{"compound": "LaOSe2Te", "space_group": "P4/nmm", "method": "HSE06", "heat of formation [eV/atom]": -1.6}
{"compound": "ordered Ti2CGe0.5Sn0.5", "space_group": "P-6m2", "method": "r²SCAN", "heat of formation [eV/atom]": -0.9}